Within GGA-PBEsol, the CsCl-type RuAl Σ3 (112)[1-10] symmetric tilt boundary with Mo replacing Ru (solute coverage 1.15 atoms/nm²) (remark: not checked against measurements) is found to have a segregation energy relative to the equivalent site in bulk RuAl (negative if bound), most stable site of -0.69 eV.
C6H6 overlayer on Ru(0001) (simulation cell of 1.02 nm² in the surface plane) was studied in rev-vdW-DF2 (remark: a forced packing, past saturation), where its work function of the adsorbate-covered surface at 3.9 per nm² equals 3.52 eV and its mean net charge per adsorbate from Bader analysis, coverage 3.9 per nm² equals -0.57 e.
Within r2SCAN on r2SCAN+rVV10 geometries, a C atom (in C6H16HfN2; bonded to 2 H, N and C; C-N 1.45 Å, C-C 1.52 Å) of the adsorbed product of the step O-H* + O-Hf(NEtMe)3* → (O)2Hf(NEtMe)2* + HNEtMe (earlier: Hf(NEtMe)4 binds at O-H and loses NEtMe as HNEtMe) on hydroxylated monoclinic HfO2(-111) surface (2.3 terminal OH/nm², 2.3 bridging OH/nm²) (adsorption density 0.76 nm⁻²) (remark: the product may have lower forms) is found to have an atoms-in-molecules (AIM) charge on C in the ground state of 0.39 e, a Bader charge on C in the core-hole state, including the charge of the hole of -0.73 e and a screening electrons gained by the adsorbate with the core hole (Bader count, which overstates charge transfer) of 0.16.
Within harmonic transition-state theory on r2SCAN+rVV10//rev-vdW-DF2, the reaction MoCp2Cl2* + Al(CH3)3* → MoCp2Cl* + Al(CH3)3Cl* on Mo(110) (remark: the same calculation in rev-vdW-DF2 missed its lab check on barriers; the barrier may be far too high, as the path may not begin at the reactant's lowest pose; DFT didn't follow the whole path) is found to have a log₁₀(k_1/s⁻¹), forward step, per site with θ = 1 for each adsorbed reactant, T = 200 °C of 2.1, a log₁₀(k_1/s⁻¹), forward step, per site with θ = 1 for each adsorbed reactant, T = 300 °C of 3.9 and a log₁₀(k_1/s⁻¹), forward step, per site with θ = 1 for each adsorbed reactant, T = 400 °C of 5.2.
the electron-attachment-induced cleavage of vapor-phase InH2I into neutral InHI and the atomic hydrogen anion was studied in CCSD(T)//ωB97X-D3(BJ) (remark: not checked against measurements), where its thermochemical onset at 0 K equals 2.16 eV.
Within HSE06 ΔSCF on r2SCAN geometries, a Na dopant on a Ga site in GaN (charge -2, atom: Ga with 4 N at 1.87 to 1.97 Å, 3.2 Å from the defect) (remark: such values missed their lab check, which had only other elements) is found to have a Ga 2p XPS chemical shift relative to the defect-free host of -0.98 eV.
Cr-doped layered hexagonal AlN (50% of cation sites, layers held flat) (relaxed lattice parameters and positions (zero stress), one Al24Cr24N48 SQS, no configurational averaging) was studied in r2SCAN+rVV10, where its mean Bader net atomic charge on aluminum equals 2.52 e, its mean Bader net atomic charge on chromium equals 1.57 e and its mean Bader net atomic charge on nitrogen equals -2.05 e.
A C atom (in CH3In; bonded to 3 H and In) of reacted InMe3 (split into CH3In (on O) and 2 × CH3 (on Al)) on bare alpha-Al2O3 (0001) (adsorption density 0.73 nm⁻²) was studied in r2SCAN+rVV10 (remark: other products may be lower), where its C-H bond distance equals 1.09 Å, its C-In bond distance equals 2.12 Å and its z coordinate relative to the highest non-hydrogen atom of the slab without adsorbate equals 3.3 Å.
Within transition-state theory on r2SCAN+rVV10, MoO2Cl2 adsorbed on a full inhibitor layer of 1,2,4-triazole (bound by triazole → C2H2N3* + ½ H2; 5.6 per nm²) on clean TiN(100) surface (surface cell area 1.78 nm², p = 10 Pa) (remark: not checked against measurements; with estimated vibrations) is found to have a base-10 logarithm of the equilibrium fractional coverage of the intact adsorbate at 400 °C, without reactions of -8.1.
Within HSE06 on r2SCAN geometries, an O atom (bonded to 2 In, 1 Ga and 1 Zn at 1.95 to 2.37 Å) in amorphous InGaZnO4 cooled from the melt at 3 K/ps (no defects, quench #1) (remark: such values missed their lab check; a learned potential made the glass) is found to have a NQCC C_Q for ¹⁷O of 1.63 MHz.
Within r²SCAN, interstitially incorporated Mo in amorphous Ta2O5 (charge state +4, ground-state site in each structural model, averaged over models) (remark: a learned potential made the glass) is found to have a Bader charge on the Mo atom of 2.37 e and a total spin moment M_tot of 2 μ_B.
cation-deficient wurtzite GaN with 4.17% of cation sites vacant to compensate Si on 12.5% of cation sites (σ = 0, Ga40Si6N48 SQS (one configuration), lowest path found for P reversal of 48 f.u., no constraint on the path) was studied in r2SCAN+rVV10 (remark: not checked against measurements), where its polarization reversal barrier equals 100.3 meV per formula unit.